| Formula | Space group | Case | Functional | Remark | Result |
|---|---|---|---|---|---|
| WAlO4 | Cmmm | Te_W, sublattice concentration 1/4 | DFT (PBEsol) | - | average DOS within approximately ±0.4 eV of the Fermi level 0.196 states/eV per atom |
| δ-lithium aluminum oxide | - | Cd_Al, sublattice concentration 1/10 | BEEF-vdW | - | energy of substitution 7.81 eV |
| Ta2O5 (tantala) | Pmmn | Sb_Ta, Sb doping level: 12.5% | HSE06 hybrid DFT | - | unit-cell edge length a 3.841 Å; b 13.00 Å; cell parameter along the c axis 3.842 Å; ⟨d⟩ from the doped site to its 6 NNs 1.974 Å; volume change per atom -0.467 % |
| CuSi2P3 | Cm | Ge substituting for P (next to 2 Cu and 2 Si), 1 in 15 | r2SCAN meta-GGA | - | unit-cell edge length a 6.463 Å; b 11.12 Å; cell parameter along the c axis 3.639 Å; ⟨d⟩ from the doped site to its 4 NNs 2.334 Å; volume change per atom 0.947 % |
| (10-10) Sc2Fe3Cu surface | P6_3/mmc | 12.5-Å-thick slab | DFT (PBEsol) | - | total magnetic moment per atom 0.76 μB per atom |
| Bi2InSbTe6 | - | (010)-oriented film, thickness ≈ 10 Å, indices referred to the ordered cell, Ga substituted for the outermost Sb | r2SCAN meta-GGA | - | calculated energy band gap 0.00 eV |
| Mg2Rh3In | P4/mmm | (110) surface, 8.9 Å film | rev-vdW-DF2 | - | workfunction 4.49 eV |
| La2PdNiSb2 | P-6m2 | (11-20) surface, 4.5 Å film | r2SCAN meta-GGA | - | calculated energy band gap 0.42 eV |
| (10-10) Ca2Zn3Al surface | P6_3/mmc | 4.8-Å-thick slab | DFT (PBEsol) | - | calculated energy band gap 0.00 eV |
| ScHfN2 | R-3m | neutral Sc vacancy, 28-atom cell, from the pure elements | OFR2 | doubtful: it includes the strain energy of another functional's geometry | ΔE_f 3.68 eV |
| VIr7 | Fm-3m | neutral N_i, 32-atom supercell | r2SCAN meta-GGA | - | maximum atomic displacement in the host lattice 0.243 Å |
| Sc8As3Te4S | R-3m | neutral As_Sc (next to 2 As, 1 S and 3 Te), 32-atom supercell | optB88-vdW | - | average DOS within approximately ±0.4 eV of the Fermi level 0.465 states/eV per atom |
| In5S8 | I-4m2 | Cd_In (4-fold site), sublattice concentration 1/10 | OFR2 | - | average DOS within approximately ±0.4 eV of the Fermi level 0.812 states/eV per atom |
| W2Ni3IrCo2 | Pm | - | DFT (PBEsol) | - | calculated energy band gap 0.00 eV |
| CaBi2O4 | C2/m | (001) surface, 18.3 Å film | WC | - | E_vac − E_CBM 3.53 eV |
| (010) CuSbSe surface | Pnma | 10.2-Å-thick slab | DFT-LDA | doubtful: it includes the strain energy of another functional's geometry | γ_surf 0.53 J m-2 |